According to SCAN, an iodine-on-tellurium substitution in Be1 Te1 [P4₂/mnm] (1/16 substitution) (remark: doubtful: it includes the strain energy of another functional's geometry) has a substitution energy E_sub of 2.05 eV.
At the r2SCAN meta-GGA level, a lutetium-on-calcium substitution in Ca1 F6 Ti1 [C2/m] (1/4 substitution) shows a substitution energy E_sub of -0.30 eV.
At the vdW-DF-cx level, a calcium-on-strontium substitution in Ag1 P1 Sr1 [P6₃/mmc] (1/18 substitution) (remark: doubtful: it includes the strain energy of another functional's geometry) shows a substitution energy E_sub of 0.25 eV.
According to DFT (PBEsol), a silver-on-magnesium substitution in Al1 Mg1 Pt2 [I4/mmm] (1/8 substitution) has a substitution energy E_sub of 1.31 eV.